r2SCAN on r2SCAN+rVV10 geometries gives reacted SO2 (split into 2 × O (on Mo) and S (on Mo)) on bare Mo(110) (coverage 0.89 per nm²) (remark: other products may be lower) a work function (WF) of the surface with the adsorbed species of 4.80 eV.
r2SCAN on r2SCAN+rVV10 geometries predicts that the adsorbed product of the step N-H* + SiMe3(NMe2) → N-SiMe3* + HNMe2 on θ-TaN(0001), with a full layer of NH in the places of the next N (coverage 1.12 × 10¹⁴ cm⁻²) (remark: an idealized termination; the program warned about the relaxation's electronic state; the product may have lower forms) has a work function (WF) of the surface with the adsorbed species of 3.40 eV.